Computed values

| formula | symmetry | system | functional | result |
|---|---|---|---|---|
| GdGa | Cmcm | - | r2SCAN | optical dielectric constant (real part, 633 nm) 2.0; ε″(633 nm) 13 |
| Cs2CdSnTe4 | I-42m | - | r2SCAN+rVV10 | shear modulus μ 10.8 GPa; Young's modulus of elasticity 27.2 GPa; Poisson ratio 0.26; crystallographic density D_x 5.39 g/cm3; B 18.7 GPa; A_U 0.46 |
| Sc₅Sn₂Sb | I4/mcm | 121Sb Mössbauer resonance | r2SCAN | isomer shift (IS) at the Sb site relative to InSb 1.74 mm/s; Sb quadrupole interaction eQV_zz -0.60 mm/s; electric field gradient V_zz at Sb 1.38 ×10²¹ V/m²; quadrupole asymmetry parameter for antimony 0.00 |
| Y₃Se₂S₂ | C2/m | - | r2SCAN+rVV10 | colour parameter L* 41; CIELAB red-green coordinate a* -2; b* -13; CIELAB chroma 13 |
| Y₆SbO₁₂ | R-3 | - | r2SCAN | D(E_F) with spin-orbit interaction 0.43 per eV per atom |
| InIrO₄ | I4₁md | - | r2SCAN | D(E_F) with spin-orbit interaction 0.08 per eV per atom |
| Pt₃Ag | P4/mmm | - | r2SCAN | average volume of platinum atoms by Bader partitioning 16.1 Å^3; average volume of silver atoms by Bader partitioning 14.7 Å^3 |
| C10H6Br2 | Pnma | - | r2SCAN+rVV10 shifted to the HSE06 gap | static refractive index n(0) 2.05; ε_∞ 4.19; index of refraction at 589 nm 2.28; Δn (long-wavelength limit) 0.547; Δn(589 nm) 0.765; direct absorption edge (α = 1 μm⁻¹) 2.27 eV |
| Ca₂Ni₄ZnSn₃ | P-4m2 | - | r2SCAN | g(E_F) 0.59 per eV per atom |
| CdGaON | Pca2₁ | - | r2SCAN | shortest Ga–N bond length 1.92 Å; shortest Ga–O bond length 1.92 Å; shortest Cd–N bond length 2.19 Å |
| Er₅(BO₃)₂F₉ | C2/c | - | r2SCAN | single-crystal elastic constant C11 171 GPa; single-crystal elastic constant C12 96.7 GPa; single-crystal elastic constant C13 79.3 GPa; single-crystal elastic constant C22 233 GPa; single-crystal elastic constant C23 120 GPa; single-crystal elastic constant C33 278 GPa |
| AlWO₄ | C2/m | - | r2SCAN+U | mean net atomic charge of Al from Bader analysis 2.60 e; mean net atomic charge of W from Bader analysis 2.83 e; mean net atomic charge of O from Bader analysis -1.36 e |
| Ti₂RuS₄ | C2/m | - | r2SCAN | heat of formation -1.29 eV/atom |
| TiRuAs | Ima2 | - | r2SCAN | Ti 3d PDOS at E_F (states/eV/Ti atom) 0.83; Ru 4d PDOS at E_F (states/eV/Ru atom) 0.49; As 4s PDOS at E_F (states/eV/As atom) 0.012; As 4p PDOS at E_F (states/eV/As atom) 0.095 |
| FrFeSe₂ | C2/c | - | r2SCAN+rVV10 | net magnetic moment μ 0.00 μB per atom |
| C₁₂H₈CuIN₂ | P-1 | - | HSE06 | calculated band gap E_g 2.00 eV |